Compound & Symmetry & Case & Method & Remark & Result \\
\hline
non-crystalline As$_{18}$Te$_{55}$Se$_{27}$ & - & - & DFT (r2SCAN) & - & DC dielectric constant 25.326 \\
monoclinic Rb$_{8}$Br$_{3}$Cl$_{4}$ & C2/m, no. 12 & - & r2SCAN+rVV10 & - & electron m* at 5° relative to the a–b plane normal 1.1 m_e; m$_{e}$* perpendicular to that axis 0.69 m_e \\
tetragonal LaBiOTe$_{2}$ & P4/nmm, no. 129 & - & r2SCAN+rVV10 shifted to the HSE06 gap & - & refractive index at a wavelength of 589 nm 2.71 \\
orthorhombic LiLaPu$_{2}$N$_{4}$ & Cmcm, no. 63 & - & DFT (r2SCAN) & - & size of the La NMR quadrupolar coupling C$_{Q}$ 34.8 MHz; highest nuclear quadrupole resonance frequency of lanthanum 7.41 MHz \\
Na2BiF6 & P42/mnm & - & DFT (r2SCAN) & - & magnetization M 0.00 Bohr magnetons per atom \\
rhombohedral Mg$_{3}$Si$_{9}$B$_{36}$C & R3m, no. 160 & T/K = 600 & DFT (r2SCAN) & - & phonon frequency below which 50% of the heat is carried 310 cm^-1; phonon frequency below which 90% of the heat is carried 560 cm^-1 \\
monoclinic Ag$_{2}$CdGeTe$_{2}$Se$_{2}$ & C2, no. 5 & - & GW (G0W0 from r2SCAN) & - & calculated direct band gap 0.71 eV; calculated band gap in the presence of spin-orbit coupling 0.62 eV; calculated min. direct gap (incl. SOC) 0.62 eV \\
YIrGe & P4/nmm & - & DFT (r2SCAN) & - & iridium electric field gradient (V$_{zz}$) -5.74 ×10²¹ V/m²; asymmetry parameter of the electric field gradient at Ir 0.00; size of the Ir NMR quadrupolar coupling C$_{Q}$ 113 MHz; highest nuclear quadrupole resonance frequency of iridium 56.6 MHz \\
tetragonal Mg$_{4}$IrZn & I4/mcm, no. 140 & - & DFT (r2SCAN) & - & iridium electric field gradient (V$_{zz}$) -11.5 ×10²¹ V/m²; asymmetry parameter of the electric field gradient at Ir 0.00 \\
tetragonal HfCr$_{3}$Pt$_{12}$ & P4/mmm, no. 123 & - & r2SCAN+SOC & - & anisotropy constant K 1.54 MJ/m³; E$_{MAE}$ 0.78 meV per magnetic atom; anisotropy field B$_{a}$ 8.7 T; magnetic hardness parameter 3.12; upper limit of the energy product 40 kJ/m³ \\
monoclinic Ag$_{2}$SiF$_{6}$ & C2/m, no. 12 & - & DFT (r2SCAN) & - & rms atomic displacement of silver per Cartesian direction at 0 K 0.052 angstrom; rms atomic displacement of silicon per Cartesian direction at 0 K 0.049 angstrom; rms atomic displacement of fluorine per Cartesian direction at 0 K 0.073 angstrom \\
anatase TiO2 & I41/amd & interstitial Pt, in the growth that favours it most & r2SCAN with HSE06 band edges & further charges may be stable & defect formation energy at mid-gap 0.92 eV \\